Calculated properties

r²SCAN gives tetragonal BaCa2Au2 in I4/mmm a mean atomic volume of 31 Å³ per atom. r²SCAN predicts that orthorhombic La2YPd2AgIn3 in Amm2 has a mean atomic volume of 24 Å³ per atom.